Calculated properties

Compound & Space group & Case & Method & Remark & Surface energy γ [J m-2] \\
\hline
Ta4Rh5 & I4/mmm & (100) surface, 16.8 Å film & r2SCAN & - & 2.77 \\
monoclinic Se4 Sn3 (110) surface & C2/m, No. 12 & 11.5 Å film & PBEsol & - & 0.33 \\
Po & R-3m & (10-10) surface, 6.9 Å film & PBEsol & - & 0.34 \\
tetragonal Ge2 La1 Ni1 Zn1 (100) surface & I-4m2, No. 119 & 8.3 Å film & HSE06 & doubtful: it includes the strain energy of another functional's geometry & 1.32 \\
orthorhombic C4 Ni1 Sc3 (100) surface & Immm, No. 71 & 8.5 Å film & WC & doubtful: it includes the strain energy of another functional's geometry & 2.51 \\
rhombohedral Ag6 Au7 (10-11) surface & R-3m, No. 166 & 4.6 Å film & PET-OMat-S (machine-learned potential) & - & 0.70 \\
triclinic Cl3 Rb1 (100) surface & P-1, No. 2 & 16.5 Å film & LDA & doubtful: it includes the strain energy of another functional's geometry & 0.10 \\
Sc3As2S & P-3m1 & (10-10) surface, 16.3 Å film & PET-MAD-S 1.6 (machine-learned potential) & - & 1.91 \\